DFT results

## Fe5CoNi4 (P4/m)
SevenNet-l3i5 (machine-learned potential) results
remark: doubtful: it relaxed to a cell whose proportions differ from the given one's by over 8%
lowest zone-center optical phonon frequency (negative if imaginary): 126.7 1/cm

## MgCd2SeTe2 (P3m1), Cl substituting for Te (site 4 of 4), 1 in 12
LDA results
computed largest eigenvalue gap in the neighborhood of the Fermi level: 0.226 eV
computed occupied-unoccupied gap: 0.000 eV

## Co4SnSb12 (Im-3), neutral Sb-on-Co antisite, 34-atom cell, from the pure elements
r2SCAN results
remark: doubtful
E_f: 3.0 eV

## La6Sn2NO (Fm-3m), fluorine atom occupying an oxygen lattice site (F_O), 1 in every 4 substituted
PBEsol results
electronic density of states near the Fermi level (within about 0.4 eV): 0.808 states/eV per atom

## (11-20)-oriented CaScCu2Ga2 surface (P-3m1), d_slab = 6.4 Å
vdW-DF results
electronic density of states near the Fermi level (within about 0.2 eV): 0.849 states/eV per atom

## (110)-oriented Tl2GeF6 surface (Fm-3m), d_slab = 6.0 Å
r2SCAN results
IP: 8.1 eV

## (110)-oriented HfPdCuIn surface (F-43m), d_slab = 13.6 Å
HSE06 results
E_vac − EF: 4.2 eV

## TaMoN (P4/nmm), selenium atom occupying a nitrogen lattice site (Se_N), 6.25% Se-doped
r2SCAN+SOC results
electronic density of states near the Fermi level (within about 0.4 eV): 0.281 states/eV per atom

## MoNi9Ga2 (P4/mmm), neutral molybdenum-on-gallium antisite (Mo_Ga), 48-atom cell, chemical potentials of the pure elements
BEEF-vdW results
remark: doubtful: it includes the strain energy of another functional's geometry
E_f: 1.7 eV

## Mg2SSe (Pmmn), (010) surface, 16.0 Å film
PBEsol results
electron affinity χ: 3.1 eV

## (11-20)-oriented Ir2Cu3Al3 surface (P3m1), d_slab = 10.4 Å
HSE06 results
remark: doubtful: it includes the strain energy of another functional's geometry
E_surf: 1.6 J/m2

## LaSi (Cmcm)
PBEsol results
electronic density of states near the Fermi level (within about 0.4 eV): 0.683 states/eV per atom
shear modulus (VRH average): 46.47 GPa
Young's modulus (Voigt–Reuss–Hill average): 114.2 GPa
Poisson's ratio from the Hill-averaged bulk and shear moduli: 0.229
isotropic aggregate VP: 4.847 km/s
speed of sound (shear waves, polycrystal): 2.874 km/s

## CsSnF3 (Pnma), neutral cesium monovacancy (V_Cs), 40-atom cell, chemical potentials of the pure elements
SevenNet-0 (machine-learned potential) results
E_f: 3.2 eV

## AgAlO2 (Pna21), (100) surface, 10.7 Å film
LDA results
remark: doubtful: it includes the strain energy of another functional's geometry
E_surf: 1.6 J/m2

## Ta4PtNi (P4/mcc)
PET-OMat-S (machine-learned potential) results
atomic volume: 17 Å³ per atom

## (100)-oriented BeCu2Br4 surface (I-42m), d_slab = 11.2 Å
r2SCAN results
computed energy band gap: 2.7 eV